| formula | symmetry | system | functional | strain normal to the (001) plane [%] |
|---|---|---|---|---|
| Zn5Cu4Ni | #123 | (001) biaxial strain, ε = -1.6% | DFT-PBE | 3.105 |
| KSrZrNbO6 | P4/nmm | +1.5% biaxial strain in the (001) plane | DFT-r2SCAN | -0.630 |
| Sn5PbBa4O15 | #123 | (001) biaxial strain, ε = +2% | DFT-PBE | -1.158 |
| D022 vanadium trialuminide | #139 | (001) biaxial strain, ε = +3.6% | DFT-r2SCAN | -1.389 |